Hg<sub>5</sub>O<sub>2</sub>F<sub>5</sub> (C2/m)
functional: G0W0@r²SCAN
narrowing of the bands at the Fermi level by G0W0 from r2SCAN: -12 %
occupied bandwidth by G0W0 from r2SCAN: 9.14 eV
quasiparticle weight Z at the Fermi level by G0W0 from r2SCAN: 0.647

GeSbTe<sub>3</sub> (R3m)
functional: G0W0@r²SCAN
narrowing of the bands at the Fermi level by G0W0 from r2SCAN: 0.00 %
occupied bandwidth by G0W0 from r2SCAN: 9.65 eV
quasiparticle weight Z at the Fermi level by G0W0 from r2SCAN: 0.722

Hf<sub>5</sub>GaSn<sub>3</sub> (P6<sub>3</sub>/mcm)
functional: G0W0@r²SCAN
narrowing of the bands at the Fermi level by G0W0 from r2SCAN: 1 %
occupied bandwidth by G0W0 from r2SCAN: 10.89 eV
quasiparticle weight Z at the Fermi level by G0W0 from r2SCAN: 0.723

InSn<sub>2</sub>S<sub>4</sub> (R-3m)
functional: G0W0@r²SCAN
narrowing of the bands at the Fermi level by G0W0 from r2SCAN: -1 %
occupied bandwidth by G0W0 from r2SCAN: 7.92 eV
quasiparticle weight Z at the Fermi level by G0W0 from r2SCAN: 0.684

Bi<sub>5</sub>O<sub>2</sub>S<sub>5</sub> (C2/m)
functional: G0W0@r²SCAN
narrowing of the bands at the Fermi level by G0W0 from r2SCAN: -6 %
occupied bandwidth by G0W0 from r2SCAN: 0.76 eV
quasiparticle weight Z at the Fermi level by G0W0 from r2SCAN: 0.709

Ba<sub>3</sub>Nb<sub>2</sub>S<sub>7</sub> (I4/mmm)
functional: G0W0@r²SCAN
narrowing of the bands at the Fermi level by G0W0 from r2SCAN: 1 %
occupied bandwidth by G0W0 from r2SCAN: 6.59 eV
quasiparticle weight Z at the Fermi level by G0W0 from r2SCAN: 0.64

Bi<sub>5</sub>S<sub>7</sub> (C2/m)
functional: G0W0@r²SCAN
narrowing of the bands at the Fermi level by G0W0 from r2SCAN: -4 %
occupied bandwidth by G0W0 from r2SCAN: 0.75 eV
quasiparticle weight Z at the Fermi level by G0W0 from r2SCAN: 0.708

Ca4Se3 (R-3m)
functional: G0W0@r²SCAN
narrowing of the bands at the Fermi level by G0W0 from r2SCAN: -25 %
occupied bandwidth by G0W0 from r2SCAN: 2.22 eV
quasiparticle weight Z at the Fermi level by G0W0 from r2SCAN: 0.629

Ti<sub>2</sub>NbO<sub>6</sub> (P-31m)
functional: G0W0@r²SCAN
narrowing of the bands at the Fermi level by G0W0 from r2SCAN: 13 %
occupied bandwidth by G0W0 from r2SCAN: 0.40 eV
quasiparticle weight Z at the Fermi level by G0W0 from r2SCAN: 0.543

KBi<sub>2</sub> (Fd-3m)
functional: G0W0@r²SCAN
narrowing of the bands at the Fermi level by G0W0 from r2SCAN: 1 %
occupied bandwidth by G0W0 from r2SCAN: 5.36 eV
quasiparticle weight Z at the Fermi level by G0W0 from r2SCAN: 0.732

zirconium tritelluride (ZrTe<sub>3</sub>) (P2<sub>1</sub>/m)
functional: G0W0@r²SCAN
narrowing of the bands at the Fermi level by G0W0 from r2SCAN: -9 %
occupied bandwidth by G0W0 from r2SCAN: 5.84 eV
quasiparticle weight Z at the Fermi level by G0W0 from r2SCAN: 0.711

La<sub>3</sub>Nb<sub>8</sub>O<sub>24</sub> (C2/m)
functional: G0W0@r²SCAN
narrowing of the bands at the Fermi level by G0W0 from r2SCAN: -9 %
occupied bandwidth by G0W0 from r2SCAN: 0.49 eV
quasiparticle weight Z at the Fermi level by G0W0 from r2SCAN: 0.591